Calculated properties

VTi2S6 [No. 2] | r2SCAN+rVV10 | shortest V–S bond length: 2.27 Å | shortest Ti–S bond length: 2.30 Å
Pd3AgSe [Pa-3] | r²SCAN | shortest Pd–Se bond length: 2.44 Å | first-neighbor distance r(Ag–Ag): 2.84 Å
MgPdAs [P4/nmm] | r²SCAN | shortest Pd–As bond length: 2.63 Å | shortest Mg–As bond length: 2.66 Å
antifluorite N2H8ReBr6 | r2SCAN+rVV10 | shortest N–H bond length: 1.03 Å | shortest Re–Br bond length: 2.51 Å
CrLiRb2Cl6 [No. 164] | r2SCAN+U+rVV10 | shortest Cr–Cl bond length: 2.36 Å | shortest Li–Cl bond length: 2.49 Å | shortest Rb–Cl bond length: 3.45 Å
Na3NpPu2Te6 [C2/m] | r2SCAN+rVV10 | shortest Pu–Te bond length: 3.15 Å | shortest Np–Te bond length: 3.16 Å | shortest Na–Te bond length: 3.23 Å
RbKAuI [R3m] | r2SCAN+rVV10 | shortest K–Au bond length: 3.37 Å | shortest K–I bond length: 3.46 Å | shortest Rb–Au bond length: 3.48 Å
NiMgCa [No. 189] | r²SCAN | shortest Mg–Ni bond length: 2.71 Å | shortest Ca–Ni bond length: 3.00 Å
V2MgCu2O8 [No. 14] | r2SCAN+U | shortest V–O bond length: 1.66 Å | shortest Cu–O bond length: 1.91 Å | shortest Mg–O bond length: 2.04 Å
AgIrYCa [No. 99] | r²SCAN | shortest Y–Ir bond length: 2.87 Å | shortest Ca–Ir bond length: 3.05 Å | shortest Y–Ag bond length: 3.16 Å
CsUO3Br [P21/m] | r2SCAN+rVV10 | shortest U–O bond length: 1.81 Å | shortest Cs–O bond length: 2.97 Å | shortest O–Br bond length: 3.08 Å
Ag3LiF4 [No. 31] | r²SCAN | shortest Li–F bond length: 1.83 Å | shortest Ag–F bond length: 2.27 Å
AgHfSc2 [No. 123] | r²SCAN | shortest Sc–Ag bond length: 3.00 Å | shortest Sc–Hf bond length: 3.18 Å
Sr10Cu5W4MoO30 [I4/m] | r²SCAN | shortest Mo–O bond length: 1.92 Å | shortest W–O bond length: 1.92 Å | shortest Cu–O bond length: 1.96 Å | shortest Sr–O bond length: 2.63 Å
Pu2BaCl8 [No. 2] | r2SCAN+rVV10 | shortest Pu–Cl bond length: 2.79 Å | shortest Ba–Cl bond length: 3.15 Å
Co2Zr5Ge [No. 140] | r²SCAN | first-neighbor distance r(Co–Co): 2.53 Å | shortest Zr–Co bond length: 2.59 Å | shortest Zr–Ge bond length: 2.87 Å
VBaCsS4 [No. 11] | r2SCAN+rVV10 | shortest V–S bond length: 2.13 Å | shortest Ba–S bond length: 3.14 Å | shortest Cs–S bond length: 3.51 Å
Zn4RhLa [No. 216] | r²SCAN | first-neighbor distance r(Zn–Zn): 2.56 Å | shortest Rh–Zn bond length: 3.06 Å | shortest La–Zn bond length: 3.07 Å
In8Ag4Sr [No. 139] | r²SCAN | shortest Ag–In bond length: 2.94 Å | first-neighbor distance r(In–In): 3.08 Å | shortest Sr–In bond length: 3.50 Å
ScVO8Se2 [No. 14] | r²SCAN | shortest V–O bond length: 1.64 Å | shortest Se–O bond length: 1.67 Å | shortest Sc–O bond length: 2.00 Å
CaC2 [R-3m] | r²SCAN | first-neighbor distance r(C–C): 1.25 Å | shortest Ca–C bond length: 2.60 Å
BaNpTcO6 [P312] | r²SCAN | shortest Tc–O bond length: 2.01 Å | shortest Np–O bond length: 2.08 Å | shortest Ba–O bond length: 2.69 Å
Ti4IrGa [C2/m] | r²SCAN | shortest Ti–Ir bond length: 2.68 Å | shortest Ti–Ga bond length: 2.73 Å
U2RaK2O7 [No. 139] | r2SCAN+U | shortest U–O bond length: 1.97 Å | shortest K–O bond length: 2.63 Å | shortest Ra–O bond length: 3.00 Å